Calculated properties

| Crystal | System | Functional | Remark | IAO atomic charge of aluminum in the electronic ground state [e] |
|---|---|---|---|---|
| bilayer of a-Al2O3 on top of a-InGaZnO4 | Al atom (bonded to 4 O at 1.76 to 2.19 Å and 1 S at 2.16 Å; bonded to the added S; 3.1 Å into the amorphous Al2O3 from the interface) at an O vacancy with added S (charge 0; 5.3 Å into the amorphous Al2O3 from the interface) in a stack | HSE06 | one small model of the interface | 1.15 |